First-principles data

When EuZnIO6 (P312) is calculated with GGA-PBEsol, the non-f band gap (PBEsol, valence from the Hubbard-I limit) is 2.3 eV. When PaOs2Si2 (I4/mmm) is calculated with GGA-PBEsol, the non-f band gap (PBEsol, valence from the Hubbard-I limit) is 0.0 eV. When CaEu2H6 (P-6) is calculated with GGA-PBEsol, the non-f band gap (PBEsol, valence from the Hubbard-I limit) is 2.9 eV. We ran GGA-PBEsol on KEu2InS4 (I-42m) and found that its non-f band gap (PBEsol, valence from the Hubbard-I limit) is 2.2 eV. When BaEu2PtO5 (P4/mbm) is calculated with GGA-PBEsol, the non-f band gap (PBEsol, valence from the Hubbard-I limit) is 2.5 eV. We ran GGA-PBEsol on Gd2Ir3Ga (R-3m) and found that its non-f band gap (PBEsol, valence from the Hubbard-I limit) is 0.0 eV. When EuFe2P2 (I4/mmm) is calculated with GGA-PBEsol, the non-f band gap (PBEsol, valence from the Hubbard-I limit) is 0.0 eV. We ran GGA-PBEsol on Gd2InGe2 (P4/mbm) and found that its non-f band gap (PBEsol, valence from the Hubbard-I limit) is 0.0 eV. We ran GGA-PBEsol on Eu(PF6)Cl (R3m) and found that its non-f band gap (PBEsol, valence from the Hubbard-I limit) is 5.4 eV. We ran GGA-PBEsol on zircon-type europium phosphate and found that its non-f band gap (PBEsol, valence from the Hubbard-I limit) is 5.7 eV. When KGd4O2N3 (R-3m) is calculated with GGA-PBEsol, the non-f band gap (PBEsol, valence from the Hubbard-I limit) is 0.6 eV.